Calculated properties

## a-HfO2 with a surface OH coverage of 6.7 per nm², reaction [C8H11O2Si]* + HfCp(NMe2)3 → NMe2* + [C8H11O2Si]Hf(C5H5)(NMe2)2* (HfCp(NMe2)3 = (cyclopentadienyl)tris(dimethylamido)hafnium) at a full inhibitor layer of trimethoxy(phenyl)silane (bound by SiPh(OMe)3 + H* → SiC8H11O2* + CH4O; 2.5 per nm²), 1.19 nm² cell, gas at 10 Pa
transition-state theory on ωB97M-V//r2SCAN+rVV10 results
remark: not checked against measurements; from a constrained structure, not a true saddle; one patch of a glass that a learned potential made; with estimated vibrations
Arrhenius activation energy of the reaction from the adsorbed state (250 °C): 3.76 eV
log10 of the rate constant of the reaction from the adsorbed state in s⁻¹ (250 °C): -28.1
log10 of the reaction probability per collision (250 °C): -39.5